First-principles data

Calculations on the (10-11) facet of lanthanum gold aluminum germanide (La2AuAl6Ge4) [R-3m] (7.3 Å thick film) with DFT (r2SCAN) yield a γ_surf of 1.06 J/m^2.
Calculations on the (010) facet of Ti-Ta-Ru compound Ti4TaRu [C2/m] (11.1 Å thick film) with r2SCAN+SOC yield a γ_surf of 2.21 J/m^2.